Simulation summary

optB88-vdW//rev-vdW-DF2 run on RhCl3* dissociation to RhCl2* and Cl* on the Al/Rh-terminated RhAl(110) surface at a preadsorbed C2H5 coverage of 4.9 nm⁻², 1.01 nm² cell (remark: the same calculation in rev-vdW-DF2 missed its lab check on clean surfaces' barriers; the layer rearranges into a higher form than its reference, and a lower one may exist; further bonds break past the saddle) finished: forward activation barrier from the adsorbed reactant = 0.35 eV, apparent activation energy relative to the gas-phase reactant = -2.95 eV, transition-state energy relative to that on the clean surface, both referenced to the gas phase = 1.59 eV
r²SCAN+rVV10 run on 5-fold site of α-AlF3(01-12), ligand transfer F* + Ga(CH3)3 → CH3* + GaF(CH3)2, which hands CH3 to a top Al atom (originally bonded to 5 F), 1.92 nm² cell (remark: the saddle covers only part of the step) finished: r(C-Al) at the TS, bond formed = 2.34 angstrom, r(Ga-F) at the TS, bond formed = 2.21 angstrom, Ga-C separation at the saddle point (bond broken in the reaction) = 2.08 angstrom, minimum possible magnitude of the TS imaginary frequency = 69 cm^-1
r²SCAN on HSE06 geometries run on baddeleyite (zirconium(IV) oxide), substitutional palladium impurity at the zirconium site, charge -1, spin 1/2, about C1 symmetry, nucleus: O with 1 Pd at 2.14 Å and 3 Zr at 2.16 to 2.27 Å, 2.14 Å from the atom with the most spin finished: e²qQ/h for ¹⁷O = -3.63 MHz, net spin within the atom's Voronoi cell = 0.013 electrons
hybrid DFT (HSE06) run on monoclinic HfO2 in P21/c, La on Hf's site next to Nb on Hf's site, charge +1, spin 1/2, about C1 symmetry, nucleus: O with 2 Hf at 2.04 to 2.09 Å, 1 O at 2.09 Å and 1 La at 2.35 Å, 2.09 Å from the atom with the most spin finished: isotropic ¹⁷O hyperfine constant A_iso = -57.9 MHz, anisotropic ¹⁷O hyperfine coupling constant b (A∥ = a + 2b) = -77.9 MHz, e²qQ/h for ¹⁷O = -7.70 MHz, asymmetry of the EFG tensor = 0.34, net spin within the atom's Voronoi cell = 0.468 electrons, s-orbital spin population in the atom's PAW sphere = 0.010 electrons
DFT (r2SCAN) run on tantalum heminitride in P-31m, vacancy-mediated iridium diffusion, on Ta's site, paired with a vacancy of Ta finished: Q_B(Ir, TS) from Bader charge analysis = -0.74 e, transition-state iridium magnetic moment = 0 μB, V_rel (saddle point) = -1.9 Å^3, d_min(Ir-N) at the TS = 2.02 angstrom
PBEsol on HSE06 geometries run on beta-trisilicon tetranitride, substitutional rhenium impurity at the silicon site, charge +2, spin 1/2, about Cs symmetry, nucleus: Si with 4 N at 1.71 to 1.79 Å, 3.17 Å from the atom with the most spin (remark: the isotropic part lacks core polarization) finished: isotropic hyperfine constant a(²⁹Si) = -17.8 MHz, ²⁹Si dipolar hyperfine coupling T (A∥ = a_iso + 2T) = -2.04 MHz
DFT (r2SCAN) run on Σ9 (221) symmetric tilt grain boundary about the [1-10] axis in CsCl-type RuAl with Ni in place of Al, 1.25 solute atoms per nm² (remark: not checked against measurements) finished: segregation energy relative to the equivalent site in bulk RuAl (negative if bound), most stable site = -0.20 eV
G0W0@ωB97X-D3(BJ)//ωB97X-D3(BJ) run on gaseous IrCp(C2H4), name: (cyclopentadienyl)(ethylene)iridium (remark: not checked against measurements) finished: IE of occupied level 13, numbered from the top with degenerate levels merged = 18.0 eV, IE of occupied level 14, numbered from the top with degenerate levels merged = 18.4 eV, IE of occupied level 15, numbered from the top with degenerate levels merged = 18.7 eV, IE of occupied level 16, numbered from the top with degenerate levels merged = 23.1 eV, IE of occupied level 17, numbered from the top with degenerate levels merged = 27.4 eV
r²SCAN+rVV10 run on one Co adatom on defective free-standing monolayer 1T-PtSe2 (one Pt vacancy) (remark: this method missed its lab check; the top is a crossing of two electronic states) finished: energy at the through-sheet saddle point with respect to an adatom on the defect-free sheet = -0.09 eV
rev-vdW-DF2//r²SCAN+rVV10 run on H/Si(100)-(2×1) with one H at each end of every dimer, reaction Si-H* + Ge(OEt)4 → Si-Ge(OEt)3* + EtOH (ligand exchange on a hydrogen-ended surface), 1.18 nm² cell (remark: not checked against measurements) finished: initial-state adsorption energy ΔE_ads (negative if energetically favourable) = -0.60 eV, ΔE_rxn (separated reactants → separated products) = -0.49 eV, ΔE from infinitely separated reactants to infinitely separated products for the best of the sites tested = -0.64 eV, reaction energy from isolated reactants to adsorbed products (before desorption) = -1.07 eV, desorption energy of the gaseous byproduct = 0.58 eV
LAK on r²SCAN geometries run on amorphous In-Ga mixed oxide with a molar In-to-Ga ratio of 1:5, Ga atom (bonded to 5 O; 3.77 Å from the defect) at an O vacancy holding two H (charge +2; as one H on metal and a hydroxyl; the missing O was bonded to 1 In and 2 Ga; nearest metals Ga at 1.8 Å, Ga at 1.9 Å, In at 2.3 Å, Ga at 3.1 Å and Ga at 3.3 Å) (remark: such values missed their lab check; a learned potential made the glass) finished: ⁷¹Ga quadrupolar coupling constant C_Q = -12.2 MHz
r²SCAN+rVV10 run on Mo(110) with no preadsorbed species, band of the in-plane vibration of H bonded to three Mo (mixed with the up-and-down vibration of H bonded to three Mo; the higher in wavenumber of 2 such; one mode per cell) at the reacting site after the step N2H4 → NHNH2* + H* (N2H4 dissociates at a bond to H), 1.1 nm² cell (remark: such values missed their lab check in r2SCAN+rVV10; the product may have lower forms) finished: harmonic vibrational frequency = 833 cm^-1, harmonic wavenumber after deuteration (H → D) = 593 cm^-1
PBEsol ΔSCF on HSE06 geometries run on a-Al2O3/a-In3GaZn2O8 stack, O atom (bonded to 3 Al at 1.76 to 1.90 Å; 3.4 Å from the defect's centre; 3.4 Å into the amorphous Al2O3 from the interface) at an O vacancy (charge 0; 2.1 Å into the amorphous Al2O3 from the interface) in a stack (remark: atoms' shifts narrowly missed their lab check; one small model of the interface) finished: O 1s CLS vs. mean BE inside defect-free a-Al2O3 = -0.57 eV, initial-state O 1s CLS vs. the mean line of the defect-free a-Al2O3 interior = -0.38 eV, final-state shift ΔE_FS(O 1s) vs. the mean line inside a-Al2O3 without the defect = -0.19 eV
r²SCAN+rVV10 run on hydroxylated (101) face of α-cristobalite SiO2 with 4.9 OH nm⁻² present as single silanols, band of the bend of OH bonded to Si (the highest in wavenumber of 3 such; one mode per cell) at the reacting site before the step Zr-O-H* + HfCl4 → Zr-O-HfCl3* + HCl (earlier: ZrCl4 binds at O-H and loses Cl as HCl, then H2O replaces the grafted group's Cl with OH, releasing HCl (three times)), 1.6 nm² cell (remark: not checked against measurements) finished: out-of-plane IR intensity per cell = 38 km/mol
r²SCAN on HSE06 geometries run on rutile TiO2 in P42/mnm, Tc on Ti's site, charge +2, spin 1/2, about C2 symmetry, nucleus: O with 3 Ti at 1.90 to 2.04 Å, 3.57 Å from the atom with the most spin, mean of 2 alike finished: net spin within the atom's Voronoi cell = 0.002 electrons
DFT (r2SCAN) run on amorphous In-Ga mixed oxide with a molar In-to-Ga ratio of 2:1, O atom (bonded to 2 In and 1 Ga; 3.27 Å from the defect) at interstitial H (charge -1; as a hydroxyl; nearest metals In at 2.6 Å, In at 2.6 Å, In at 2.6 Å, Ga at 2.8 Å and In at 2.9 Å) (remark: such values missed their lab check; a learned potential made the glass; it may ionize in a larger cell; metals trap two of the electrons, and in HSE06 such forms are almost never as stable as charge +1) finished: ¹⁷O quadrupole coupling C_Q (eQV_zz/h) = 5.44 MHz, asymmetry η_Q of the quadrupole coupling tensor = 0.41
rev-vdW-DF2 run on bare Ta(110), ordered monolayer of the alkyne C6H10 (R-C≡CH → RCC* + ½ H2, R = butyl), 3.72 molecules per nm², 2 per cell (remark: this kind of calculation missed its lab check) finished: monolayer thickness (top atom of the uncoated surface to top atom of the molecules, excluding H) = 5.6 angstrom
DFT (r2SCAN) run on F_O in amorphous In-Ga-Zn-O (In:Ga:Zn = 5:1:3), at an O site originally bonded to Zn at 1.90 Å, Zn at 2.10 Å, In at 2.11 Å, In at 2.15 Å (remark: a learned potential made the glass; not checked against measurements; one site in one model) finished: Fermi level, counted upwards from the conduction band minimum, at which the ion takes two electrons and parts into a neutral O vacancy and a distant ion (charge +1) = 0.94 eV
r²SCAN on r²SCAN+rVV10 geometries run on In2O3(111) (bixbyite, clean surface), O atom (bonded to H and C) of intact adsorbed HCOOH, coverage 0.56 per nm² (remark: at best metastable, as a reacted form is lower; a bond of the surface opens) finished: initial-state Bader charge of O (no core hole) = -1.19 e, Bader charge of O with the core hole (hole charge included) = -0.75 e, screening electrons gained by the adsorbate with the core hole (Bader count, which overstates charge transfer) = 0.28
RPBE//r²SCAN+rVV10 run on initially bare Ir(100), after adsorbing 6.8 N per nm², reaction NH3(g) → N(surface) + 3/2 H2(g), 1.18 nm² cell (remark: r2SCAN+rVV10 missed its lab check) finished: mean energy change of the reaction on going from zero to this coverage = 1.00 eV
RPBE//rev-vdW-DF2 run on the reaction Si2H6* → 2 SiH3* on Ni-terminated δ-Ni2Si(100) (axes b < a < c) precovered with 2.9 PF3 per nm², 1.05 nm² cell (remark: the layer rearranges into a higher form than its reference, and a lower one may exist; the barrier may be too high, as the path starts above the reactants' lowest state; the saddle has no imaginary mode on a rigid slab; the barrier may be too low, as DFT didn't follow the whole path; an earlier saddle may be higher) finished: reverse activation barrier from the separately adsorbed products = 1.46 eV
r²SCAN+rVV10 run on polar orthorhombic (Pca21) ZrO2 with Si on 3.12% of the cation sites and Sn on 3.12% of the cation sites, stress-free, one quasi-random Zr30SiSnO64 cell, uniform polarization reversal through the tetragonal structure finished: transition-state volume per cation = 33.95 Å^3, computed bandgap (at the transition state) = 4.24 eV
PBE0-D3(BJ)/SMD//B3LYP-D4 with 12 explicit outer waters run on the aqueous equilibrium [Bi(C6H4O2)(H2O)3]⁺ + C6H4O2²⁻ ⇌ [Bi(C6H4O2)2(H2O)]⁻ + 2 H2O, ligand, in any protonation state: catecholate (remark: the same calculation in ωB97M-V/SMD missed its lab check; the method's mean absolute error on like measurements is 3.3 log units) finished: log K for binding at 25 °C = 14.6
r²SCAN+rVV10 run on rock-salt MgO with 1 Ti for Mg and 1 Mg vacancy in 16 formula units, lowest arrangement found, stress-free, space group I4/mmm (remark: not checked against measurements) finished: O-projected weight of the valence band edge = 0.96, CBM Ti fraction = 0.86, CBM O fraction = 0.13
RPBE on r²SCAN+rVV10 geometries run on one Nb atom on free-standing monolayer 1T-PtS2 with two S vacancies, one in each face and as close as they can be (remark: the same calculation in r2SCAN+rVV10 missed its lab check; the empty opening is metastable; at its deepest site the atom has taken the place of one Pt, which it pushed off; a lower state that displaces an atom of the sheet isn't counted) finished: binding energy at the most stable site, relative to the free atom (positive = bound) = 6.49 eV
hybrid DFT (HSE06) run on beta-gallium sesquioxide, complex formed by a substitutional magnesium impurity at the gallium site and a substitutional aluminum impurity at the gallium site, charge 0, spin 1/2, on the Ga site with 6 O at a mean 2.00 Å and the Ga site with 6 O at a mean 2.00 Å, about C1 symmetry, nucleus: Ga with 4 O at 1.81 to 1.86 Å, 3.23 Å from the atom with the most spin (remark: the isotropic part lacks core polarization) finished: isotropic hyperfine parameter a(⁶⁹Ga) = -6.67 MHz, ⁶⁹Ga anisotropic hyperfine parameter b (A∥ = a + 2b) = 0.54 MHz
HSE06 on r²SCAN geometries run on amorphous Ga-Zn mixed oxide with a molar Ga-to-Zn ratio of 1:1, Zn atom (bonded to 4 O; 3.41 Å from the defect) at an O vacancy (charge 0; the missing O was bonded to 3 Ga; nearest metals Ga at 1.6 Å, Ga at 1.7 Å, Ga at 2.4 Å, Zn at 3.0 Å and Zn at 3.4 Å) (remark: such values missed their lab check; a learned potential made the glass) finished: C_Q (e²qQ/h) of ⁶⁷Zn = 29.0 MHz
r²SCAN+rVV10//rev-vdW-DF2 run on the reaction AlH(CH3)2* → Al(CH3)2* + H* on Al-terminated γ-TiAl(110) precovered with 17.5 Al per nm², 1.37 nm² cell (remark: the same calculation in rev-vdW-DF2 missed its lab check on clean surfaces' barriers; an adsorbed state may be short-lived; the slab's lower magnetic state isn't used) finished: forward activation barrier from the adsorbed reactant = 0.59 eV, reverse activation barrier from the separately adsorbed products = 0.24 eV
rev-vdW-DF2 run on single S-for-Si substitution 0.5 Å deep in the Si/Ti-terminated C54-TiSi2(131) slab, axes a < b < c (remark: this method missed its lab check on pure metals; run without spin, though it may be magnetic) finished: S-for-Si substitutional energy with μ(S) = E(H2S, gas) − E(H2, gas) and μ(Si) = E(solid Si) per atom = -0.98 eV, energy of the impurity at this site relative to the same kind of site 4.6 Å deep (negative means more stable here) = -0.57 eV
r²SCAN molecular dynamics run on clean Ge(100)-p(2×2) buckled-dimer surface after addition of 1.6 Br atoms per nm², recoil ejection of GeBr from the surface, kick along the outward normal to the group GeBr as a whole, which has 3 Ge-Ge bonds to the surface and whose Ge lies 2.18 Å below the highest atom, 1.28 nm² cell at 0 K, one trajectory after a recoil of 6.775 eV finished: max. displacement in the slab as the GeBr group gets clear = 1.25 angstrom
HSE06 on r²SCAN geometries run on InSb:Si (F-43m, N_Si = 4.5×10²⁰ cm⁻³, 3.12% of In sites), periodic array of neutral dopants, at the undoped r2SCAN+rVV10 lattice, no spin-orbit coupling (remark: this method missed its lab check) finished: shift of the absorption onset to higher energy on filling the rigid bands of the undoped host with as many electrons = 1.046 eV, optical mass m_opt of the unperturbed host bands filled to the same electron concentration = 0.177 m0, unscreened plasmon energy of the undoped host at matched electron density in the rigid-band approximation (RBA) = 1.87 eV
HSE06 ΔSCF on r²SCAN+rVV10 geometries run on ZnO(0001) (wurtzite, hydroxylated, 5.6 bridging OH/nm²), C atom (in C2H3O2; bonded to 3 H and C) of the adsorbed product of the step OH* + AcOH → OAc* + H2O, coverage 0.92 per nm² (remark: the slab has an unscreened polarization field; the slab's own field lowers the top's lines by roughly 0.2 eV against the substrate's; the product may have lower forms) finished: C 1s BE (vs. E_vac of the adsorbate-free surface, one-point calibration to experiment) = 288.85 eV